Task: estimate the r2SCAN result for Ca3Fe4P4 (calcium iron phosphide) in I-43m.
Answer: atomic volume 17 Å³ per atom

Task: estimate the r2SCAN+rVV10 result for H2SeO3 in P212121.
Answer: average Bader volume per H atom 1.5 Å^3, average Bader volume per Se atom 14.5 Å^3 and average Bader volume per O atom 16.0 Å^3

Q: What does r2SCAN+rVV10 give for K2Ag2ThS4 (potassium silver thorium sulfide) in C2/m?
A: The minimum Ag–S interatomic distance is 2.54 angstrom, the minimum Th–S interatomic distance is 2.80 angstrom and the minimum K–S interatomic distance is 3.24 angstrom.

Q: What does r2SCAN give for the La-Ni-Pd-Cu compound La2NiPdCu in P21/m?
A: The 44 component of the elastic stiffness tensor in Voigt notation is 26.6 GPa, the 55 component of the elastic stiffness tensor in Voigt notation is 15.8 GPa, the 66 component of the elastic stiffness tensor in Voigt notation is 12.6 GPa, the 15 component of the elastic stiffness tensor in Voigt notation is 4.7 GPa, the 25 component of the elastic stiffness tensor in Voigt notation is -1.0 GPa and the 35 component of the elastic stiffness tensor in Voigt notation is 11.6 GPa.

Q: What does r2SCAN+rVV10 give for C17H16ClNO in P21?
A: The mh* (∥ a) is 1.4 m_e and the effective hole mass parallel to b is 34 m_e.

Task: estimate the r2SCAN result for BaAg6Sb2 (barium silver antimonide) in P4/mmm.
Answer: magnitude of the Sb quadrupole coupling constant 329 MHz and highest-frequency Sb NQR line 98.7 MHz

Q: What does r2SCAN give for the La-Zn-Al compound La2Zn3Al5 in Ibam?
A: The 44 component of the elastic stiffness tensor in Voigt notation is 57.1 GPa, the 55 component of the elastic stiffness tensor in Voigt notation is 64.3 GPa and the 66 component of the elastic stiffness tensor in Voigt notation is 64.5 GPa.

Task: estimate the r2SCAN result for NbCo2B2 (niobium cobalt boride) in P21/m.
Answer: interband imaginary permittivity ε″ at 3 eV 19 and interband imaginary permittivity ε″ at 5 eV 10

Task: estimate the r2SCAN result for Hf3AuCN in P-3m1.
Answer: average Bader volume per Hf atom 12.3 Å^3, average Bader volume per Au atom 25.5 Å^3, average Bader volume per C atom 13.8 Å^3 and average Bader volume per N atom 12.3 Å^3

Task: estimate the r2SCAN+rVV10 result for C15H11Cl2NO2 in P-1.
Answer: average Bader volume per C atom 9.9 Å^3, average Bader volume per H atom 5.9 Å^3, average Bader volume per O atom 17.7 Å^3, average Bader volume per N atom 13.6 Å^3 and average Bader volume per Cl atom 28.8 Å^3

Q: What does r2SCAN give for TbRhGe (terbium rhodium germanide) in Pnma?
A: The bulk resistivity times mean free path along the axis where the product is largest is 26.8 ×10⁻¹⁶ Ω m².

Task: estimate the r2SCAN result for Ba2SrMg in P4mm.
Answer: bandwidth of hyperbolic dispersion 0.00 eV and mean ε2 over 800–2500 nm (interband only, no Drude term) 28